Relaxed structures from a DFT study of interstitial Ga at the 30° Shockley partial in Si (Fd-3m)

They can include metastable forms and reference structures, such as a clean host or a free molecule. Learned potentials proposed many of the starting structures, and made any amorphous part.

The defect in the perfect supercell (GaSi576), relaxed in r2SCAN:
577
Lattice="20.0042 -18.8602 0 20.0042 18.8602 0 0 0 15.3993" pbc="T T T"
Si 20.006 -16.5 0
Si 22.229 -15.716 0
Si 15.558 -13.356 0
Si 22.226 -13.359 0.001
Si 17.781 -12.572 0
Si 24.449 -12.574 0.001
Si 11.113 -10.214 -0.001
Si 17.78 -10.215 0
Si 24.447 -10.217 0.002
Si 13.336 -9.429 0
Si 20.003 -9.43 0.001
Si 26.669 -9.432 0.003
Si 13.336 -7.072 0
Si 20.002 -7.073 0.001
Si 26.663 -7.074 0.004
Si 8.892 -6.286 0
Si 15.558 -6.287 0
Si 22.224 -6.287 0.002
Si 28.885 -6.288 0.01
Si 8.893 -3.93 0
Si 15.557 -3.93 0
Si 22.221 -3.93 0.002
Si 28.86 -3.931 0.014
Si 35.58 -3.933 0.022
Si 4.456 -3.142 0.003
Si 11.115 -3.145 0
Si 17.779 -3.145 0
Si 24.442 -3.142 0.003
Si 4.449 -0.785 0.001
Si 11.114 -0.788 0.001
Si 17.781 -0.788 0.001
Si 24.445 -0.785 0.002
Si 31.108 -0.752 0.013
Si 37.791 -0.782 0.002
Si 0.005 0.003 0.001
Si 6.671 0 0.001
Si 13.337 -0.004 0.001
Si 20.003 -0.001 0.001
Si 26.666 0.004 0.003
Si 33.338 0.01 0.008
Si 6.669 2.357 0.001
Si 13.337 2.353 0.002
Si 20.004 2.356 0.001
Si 26.669 2.361 0.001
Si 33.339 2.367 0.001
Si 8.892 3.141 0.001
Si 15.561 3.132 0.004
Si 22.225 3.144 0.001
Si 28.89 3.15 0.001
Si 35.563 3.147 0.001
Si 8.889 5.498 0.002
Si 15.565 5.487 0.008
Si 22.227 5.501 0.001
Si 28.893 5.506 -0.001
Si 11.113 6.28 0.003
Si 17.784 6.28 0.003
Si 24.449 6.288 0
Si 31.116 6.29 -0.001
Si 11.111 8.638 0.005
Si 17.787 8.637 0.005
Si 24.451 8.645 0
Si 13.336 9.416 0.006
Si 20.008 9.427 0.001
Si 26.672 9.432 -0.001
Si 13.344 11.773 0.023
Si 20.013 11.785 0.004
Si 26.674 11.789 -0.001
Si 15.563 12.57 0.005
Si 22.234 12.573 0.001
Si 22.242 14.931 0.006
Si 17.795 15.722 0.004
Si 31.057 -3.1 0.091
Si 18.894 -15.715 1.925
Si 18.892 -13.358 1.925
Si 25.56 -13.36 1.926
Si 14.447 -12.571 1.925
Si 21.115 -12.573 1.925
Si 14.447 -10.214 1.925
Si 21.114 -10.216 1.926
Si 27.781 -10.218 1.927
Si 10.002 -9.428 1.924
Si 16.669 -9.43 1.925
Si 23.336 -9.431 1.927
Si 10.003 -7.072 1.924
Si 16.669 -7.073 1.925
Si 23.333 -7.074 1.927
Si 30.001 -7.076 1.93
Si 12.225 -6.287 1.925
Si 18.891 -6.288 1.926
Si 25.553 -6.286 1.929
Si 32.222 -6.288 1.933
Si 5.564 -3.929 1.927
Si 12.226 -3.93 1.925
Si 18.889 -3.931 1.925
Si 25.544 -3.929 1.931
Si 32.232 -3.931 1.946
Si 7.785 -3.144 1.926
Si 14.448 -3.146 1.926
Si 21.109 -3.144 1.925
Si 27.761 -3.139 1.937
Si 34.451 -3.137 1.932
Si 1.115 -0.785 1.925
Si 7.782 -0.787 1.925
Si 14.448 -0.789 1.926
Si 21.113 -0.787 1.926
Si 27.776 -0.781 1.928
Si 34.453 -0.78 1.927
Si 3.338 0.001 1.925
Si 10.004 -0.002 1.926
Si 16.671 -0.005 1.927
Si 23.333 0.002 1.926
Si 29.994 0.02 1.936
Si 36.676 0.004 1.926
Si 3.335 2.358 1.925
Si 10.003 2.355 1.926
Si 16.673 2.351 1.928
Si 23.336 2.359 1.925
Si 30 2.374 1.93
Si 36.675 2.361 1.925
Si 5.558 3.143 1.926
Si 12.226 3.139 1.927
Si 18.893 3.14 1.927
Si 25.557 3.147 1.925
Si 32.226 3.15 1.927
Si 12.226 5.497 1.927
Si 18.896 5.497 1.927
Si 25.56 5.504 1.925
Si 32.228 5.506 1.925
Si 7.779 6.284 1.927
Si 14.449 6.279 1.928
Si 21.117 6.286 1.926
Si 27.781 6.292 1.923
Si 14.451 8.636 1.93
Si 21.118 8.643 1.926
Si 27.783 8.648 1.924
Si 10 9.427 1.928
Si 16.672 9.426 1.927
Si 23.34 9.43 1.925
Si 16.676 11.784 1.93
Si 23.343 11.787 1.926
Si 18.897 12.573 1.926
Si 25.565 12.574 1.925
Si 18.901 14.93 1.928
Si 21.123 15.718 1.926
Si 20.005 -16.501 3.849
Si 22.228 -15.716 3.85
Si 15.558 -13.357 3.849
Si 17.781 -12.572 3.85
Si 11.113 -10.212 3.849
Si 17.78 -10.215 3.85
Si 13.336 -9.429 3.85
Si 13.336 -7.072 3.85
Si 8.893 -6.287 3.85
Si 8.895 -3.929 3.85
Si 35.568 -3.93 3.85
Si 4.451 -3.143 3.849
Si 4.448 -0.785 3.849
Si 31.116 -0.778 3.849
Si 37.789 -0.784 3.849
Si 0.003 0.002 3.849
Si 6.67 0 3.85
Si 33.338 0.006 3.849
Si 33.339 2.364 3.849
Si 35.562 3.146 3.849
Si 28.886 3.158 3.85
Si 28.891 5.513 3.85
Si 31.116 6.291 3.849
Si 24.451 8.645 3.85
Si 26.673 9.432 3.849
Si 20.009 11.786 3.85
Si 26.675 11.788 3.849
Si 22.231 12.574 3.849
Si 22.233 14.931 3.849
Si 17.785 15.719 3.849
Si 22.226 -13.359 3.85
Si 24.449 -12.574 3.851
Si 24.447 -10.217 3.851
Si 20.003 -9.431 3.851
Si 26.67 -9.431 3.851
Si 20 -7.074 3.851
Si 26.666 -7.074 3.851
Si 15.558 -6.288 3.85
Si 22.222 -6.287 3.851
Si 28.888 -6.287 3.852
Si 15.558 -3.931 3.851
Si 22.214 -3.93 3.851
Si 28.887 -3.93 3.851
Si 11.117 -3.144 3.85
Si 17.78 -3.147 3.851
Si 24.432 -3.141 3.851
Si 31.108 -3.137 3.85
Si 11.115 -0.787 3.85
Si 17.782 -0.791 3.851
Si 24.443 -0.784 3.851
Si 13.337 -0.003 3.851
Si 20.003 -0.002 3.851
Si 26.664 0.005 3.851
Si 6.669 2.357 3.85
Si 13.338 2.354 3.851
Si 20.005 2.355 3.851
Si 26.668 2.363 3.85
Si 8.892 3.141 3.851
Si 15.56 3.138 3.851
Si 22.226 3.143 3.851
Si 8.89 5.499 3.851
Si 15.562 5.495 3.851
Si 22.228 5.5 3.85
Si 11.114 6.283 3.851
Si 17.784 6.283 3.851
Si 24.45 6.288 3.85
Si 11.113 8.64 3.851
Si 17.785 8.641 3.85
Si 13.336 9.425 3.851
Si 20.007 9.428 3.85
Si 13.339 11.783 3.851
Si 15.56 12.573 3.85
Si 18.894 -15.715 5.774
Si 18.892 -13.358 5.774
Si 25.56 -13.36 5.775
Si 14.447 -12.571 5.774
Si 21.115 -12.573 5.775
Si 14.447 -10.214 5.774
Si 21.114 -10.216 5.775
Si 27.781 -10.218 5.775
Si 10.002 -9.429 5.775
Si 16.669 -9.43 5.775
Si 23.336 -9.431 5.775
Si 10.003 -7.072 5.775
Si 16.669 -7.073 5.775
Si 23.333 -7.074 5.776
Si 30.002 -7.076 5.774
Si 12.225 -6.287 5.775
Si 18.891 -6.288 5.776
Si 25.553 -6.286 5.774
Si 32.222 -6.288 5.769
Si 5.564 -3.929 5.772
Si 12.226 -3.93 5.775
Si 18.889 -3.931 5.777
Si 25.544 -3.929 5.771
Si 32.231 -3.931 5.754
Si 7.785 -3.144 5.774
Si 14.448 -3.146 5.776
Si 21.109 -3.144 5.777
Si 27.761 -3.139 5.765
Si 34.45 -3.137 5.768
Si 1.115 -0.785 5.773
Si 7.782 -0.787 5.774
Si 14.448 -0.789 5.775
Si 21.113 -0.787 5.777
Si 27.776 -0.781 5.774
Si 34.453 -0.78 5.771
Si 3.338 0.001 5.774
Si 10.004 -0.002 5.775
Si 16.671 -0.006 5.775
Si 23.334 0.002 5.776
Si 29.994 0.019 5.764
Si 36.676 0.004 5.772
Si 3.335 2.358 5.774
Si 10.003 2.355 5.775
Si 16.673 2.35 5.774
Si 23.336 2.359 5.776
Si 30 2.373 5.77
Si 36.675 2.361 5.773
Si 5.558 3.143 5.775
Si 12.226 3.139 5.775
Si 18.893 3.14 5.776
Si 25.557 3.147 5.776
Si 32.226 3.15 5.772
Si 12.226 5.496 5.775
Si 18.896 5.497 5.774
Si 25.56 5.504 5.775
Si 32.228 5.506 5.774
Si 7.779 6.285 5.775
Si 14.449 6.279 5.775
Si 21.117 6.285 5.775
Si 27.781 6.293 5.775
Si 14.452 8.637 5.773
Si 21.119 8.643 5.774
Si 27.783 8.648 5.775
Si 10 9.426 5.775
Si 16.672 9.426 5.774
Si 23.341 9.43 5.774
Si 16.676 11.784 5.771
Si 23.343 11.787 5.773
Si 18.897 12.573 5.774
Si 25.565 12.574 5.774
Si 18.901 14.931 5.771
Si 21.123 15.718 5.772
Si 31.057 -3.101 7.609
Si 20.006 -16.5 7.698
Si 22.229 -15.716 7.699
Si 15.558 -13.356 7.699
Si 22.226 -13.358 7.7
Si 17.781 -12.572 7.699
Si 24.449 -12.574 7.7
Si 11.113 -10.214 7.699
Si 17.781 -10.215 7.7
Si 24.447 -10.217 7.7
Si 13.335 -9.429 7.7
Si 20.003 -9.43 7.7
Si 26.67 -9.432 7.7
Si 13.336 -7.072 7.7
Si 20.002 -7.073 7.701
Si 26.663 -7.075 7.699
Si 8.892 -6.287 7.699
Si 15.558 -6.287 7.7
Si 22.224 -6.287 7.701
Si 28.885 -6.288 7.693
Si 8.893 -3.93 7.699
Si 15.558 -3.93 7.701
Si 22.221 -3.93 7.701
Si 28.86 -3.931 7.688
Si 35.58 -3.932 7.678
Si 4.456 -3.142 7.696
Si 11.115 -3.145 7.7
Si 17.78 -3.145 7.702
Si 24.442 -3.142 7.7
Si 4.449 -0.785 7.698
Si 11.114 -0.788 7.7
Si 17.781 -0.789 7.701
Si 24.445 -0.785 7.7
Si 31.108 -0.753 7.687
Si 37.792 -0.781 7.695
Si 0.006 0.003 7.697
Si 6.671 0 7.699
Si 13.337 -0.004 7.7
Si 20.003 -0.001 7.701
Si 26.666 0.004 7.699
Si 33.337 0.01 7.69
Si 6.669 2.357 7.699
Si 13.337 2.353 7.7
Si 20.004 2.356 7.701
Si 26.669 2.361 7.7
Si 33.339 2.367 7.697
Si 8.892 3.141 7.7
Si 15.562 3.132 7.698
Si 22.226 3.143 7.701
Si 35.563 3.147 7.698
Si 28.89 3.15 7.698
Si 8.89 5.498 7.7
Si 15.565 5.487 7.694
Si 22.228 5.501 7.7
Si 28.893 5.507 7.699
Si 11.113 6.28 7.699
Si 17.784 6.28 7.699
Si 24.449 6.288 7.7
Si 31.116 6.289 7.699
Si 11.112 8.637 7.698
Si 17.787 8.637 7.696
Si 24.451 8.645 7.699
Si 13.336 9.416 7.697
Si 20.008 9.428 7.699
Si 26.672 9.432 7.7
Si 13.345 11.774 7.678
Si 20.013 11.785 7.695
Si 26.674 11.789 7.699
Si 15.564 12.57 7.695
Si 22.234 12.573 7.697
Si 22.241 14.931 7.692
Si 17.794 15.723 7.695
Si 32.169 -3.887 9.527
Si 18.897 -15.712 9.623
Si 18.894 -13.356 9.624
Si 25.559 -13.361 9.625
Si 14.447 -12.572 9.624
Si 21.117 -12.572 9.624
Si 14.447 -10.214 9.624
Si 21.115 -10.215 9.625
Si 27.778 -10.221 9.626
Si 10.002 -9.429 9.624
Si 16.67 -9.43 9.625
Si 23.337 -9.43 9.626
Si 10.003 -7.072 9.624
Si 16.669 -7.073 9.625
Si 23.335 -7.073 9.626
Si 29.981 -7.086 9.621
Si 12.225 -6.287 9.625
Si 18.892 -6.288 9.626
Si 25.557 -6.286 9.625
Si 32.206 -6.319 9.588
Si 5.561 -3.929 9.623
Si 12.225 -3.93 9.625
Si 18.891 -3.931 9.626
Si 25.551 -3.929 9.625
Si 7.783 -3.144 9.624
Si 14.447 -3.145 9.626
Si 21.112 -3.144 9.626
Si 27.77 -3.137 9.62
Si 34.475 -3.11 9.587
Si 1.118 -0.782 9.621
Si 7.781 -0.787 9.624
Si 14.448 -0.788 9.625
Si 21.113 -0.787 9.626
Si 27.776 -0.781 9.624
Si 34.455 -0.757 9.619
Si 3.34 0.002 9.623
Si 10.003 -0.003 9.624
Si 16.67 -0.004 9.626
Si 23.335 0.001 9.626
Si 29.995 0.011 9.619
Si 36.685 0.009 9.62
Si 3.336 2.359 9.624
Si 10.002 2.353 9.625
Si 16.672 2.353 9.625
Si 23.337 2.358 9.626
Si 30.003 2.368 9.623
Si 36.677 2.366 9.623
Si 5.559 3.142 9.624
Si 12.225 3.136 9.625
Si 18.893 3.14 9.626
Si 25.558 3.146 9.625
Si 32.227 3.148 9.623
Si 12.224 5.493 9.624
Si 18.895 5.498 9.625
Si 25.56 5.503 9.625
Si 32.228 5.505 9.624
Si 7.778 6.281 9.625
Si 14.453 6.263 9.618
Si 21.116 6.285 9.625
Si 27.782 6.29 9.624
Si 14.461 8.615 9.606
Si 21.119 8.643 9.624
Si 27.783 8.647 9.624
Si 9.998 9.417 9.623
Si 16.677 9.417 9.623
Si 23.34 9.43 9.624
Si 16.69 11.775 9.607
Si 23.342 11.787 9.623
Si 18.908 12.572 9.622
Si 25.564 12.574 9.624
Si 18.924 14.929 9.604
Si 21.14 15.72 9.617
Si 20.013 -16.49 11.549
Si 22.234 -15.71 11.549
Si 15.559 -13.356 11.549
Si 22.229 -13.354 11.55
Si 17.782 -12.572 11.549
Si 11.113 -10.214 11.549
Si 17.781 -10.215 11.55
Si 13.336 -9.43 11.549
Si 13.336 -7.072 11.549
Si 8.892 -6.287 11.549
Si 15.558 -6.287 11.55
Ga 33.346 -4.716 11.549
Si 8.893 -3.93 11.549
Si 35.686 -3.888 11.549
Si 4.452 -3.143 11.549
Si 11.114 -3.145 11.55
Si 4.447 -0.787 11.549
Si 11.114 -0.788 11.55
Si 31.11 -0.757 11.549
Si 37.805 -0.754 11.548
Si 0.019 0.016 11.549
Si 6.669 -0.003 11.549
Si 33.339 0.009 11.549
Si 6.666 2.353 11.55
Si 26.669 2.361 11.55
Si 33.34 2.367 11.549
Si 28.891 3.148 11.55
Si 35.564 3.147 11.549
Si 28.893 5.505 11.549
Si 24.449 6.288 11.55
Si 31.116 6.289 11.549
Si 24.451 8.645 11.549
Si 20.009 9.427 11.55
Si 26.672 9.432 11.549
Si 20.013 11.784 11.549
Si 26.674 11.788 11.549
Si 15.606 12.54 11.55
Si 22.233 12.573 11.549
Si 22.235 14.93 11.549
Si 17.9 15.758 11.549
Si 24.451 -12.572 11.55
Si 24.448 -10.215 11.551
Si 20.003 -9.43 11.55
Si 26.671 -9.432 11.551
Si 20.002 -7.073 11.551
Si 26.664 -7.075 11.552
Si 22.224 -6.287 11.551
Si 28.887 -6.289 11.551
Si 15.558 -3.93 11.55
Si 22.223 -3.93 11.551
Si 28.866 -3.931 11.551
Si 17.78 -3.145 11.551
Si 24.444 -3.142 11.551
Si 31.071 -3.11 11.551
Si 17.781 -0.789 11.551
Si 24.445 -0.785 11.551
Si 13.336 -0.003 11.55
Si 20.003 -0.001 11.551
Si 26.667 0.004 11.55
Si 13.337 2.354 11.551
Si 20.004 2.356 11.551
Si 8.888 3.134 11.55
Si 15.56 3.136 11.551
Si 22.226 3.143 11.55
Si 8.883 5.488 11.551
Si 15.563 5.493 11.551
Si 22.228 5.5 11.55
Si 11.105 6.264 11.551
Si 17.784 6.28 11.55
Si 11.09 8.616 11.551
Si 17.788 8.638 11.55
Si 13.337 9.306 11.55
Si 13.338 11.66 11.551
Si 18.897 -15.712 13.474
Si 18.894 -13.356 13.475
Si 25.559 -13.361 13.476
Si 14.447 -12.572 13.474
Si 21.117 -12.572 13.475
Si 14.447 -10.215 13.474
Si 21.115 -10.215 13.475
Si 27.778 -10.222 13.476
Si 10.002 -9.429 13.474
Si 16.67 -9.43 13.475
Si 23.337 -9.43 13.476
Si 10.003 -7.072 13.474
Si 16.669 -7.073 13.475
Si 23.334 -7.073 13.476
Si 29.98 -7.085 13.482
Si 12.225 -6.287 13.474
Si 18.891 -6.288 13.475
Si 25.556 -6.286 13.477
Si 32.205 -6.32 13.514
Si 5.561 -3.929 13.475
Si 12.225 -3.93 13.474
Si 18.891 -3.931 13.475
Si 25.551 -3.929 13.477
Si 7.783 -3.144 13.474
Si 14.447 -3.145 13.475
Si 21.112 -3.144 13.476
Si 27.77 -3.137 13.481
Si 34.475 -3.11 13.513
Si 1.118 -0.783 13.476
Si 7.781 -0.787 13.475
Si 14.448 -0.788 13.475
Si 21.113 -0.787 13.476
Si 27.776 -0.78 13.477
Si 34.455 -0.757 13.479
Si 3.34 0.002 13.475
Si 10.003 -0.003 13.475
Si 16.67 -0.004 13.475
Si 23.335 0.001 13.476
Si 29.996 0.01 13.479
Si 36.685 0.009 13.477
Si 3.336 2.359 13.475
Si 10.002 2.353 13.476
Si 16.672 2.353 13.476
Si 23.336 2.358 13.475
Si 30.003 2.367 13.475
Si 36.677 2.366 13.474
Si 5.558 3.142 13.475
Si 12.225 3.137 13.476
Si 18.893 3.14 13.476
Si 25.558 3.146 13.475
Si 32.227 3.148 13.475
Si 12.224 5.493 13.478
Si 18.895 5.498 13.476
Si 25.56 5.503 13.474
Si 32.228 5.505 13.474
Si 7.778 6.281 13.476
Si 14.452 6.263 13.483
Si 21.116 6.285 13.475
Si 27.782 6.29 13.474
Si 14.46 8.616 13.495
Si 21.118 8.643 13.475
Si 27.783 8.647 13.474
Si 9.997 9.417 13.479
Si 16.676 9.417 13.477
Si 23.34 9.43 13.474
Si 16.69 11.774 13.493
Si 23.342 11.787 13.475
Si 18.908 12.572 13.476
Si 25.564 12.574 13.474
Si 18.925 14.929 13.494
Si 21.14 15.72 13.481
Si 32.169 -3.888 13.574
